According to PET-OMAD-S (machine-learned potential), ScZnInO4 (R3m) (+4.5% shear strain between [0001] and [1-100]) has an energy relative to the unstrained cell of 4.036 meV/atom and a shear stress of 2.276 GPa.